First-principles data

CaMg5GaSn (C2/c) was studied in DFT-r2SCAN, where its average of the 9 shortest interatomic distances from the Sn site equals 3.017 Å.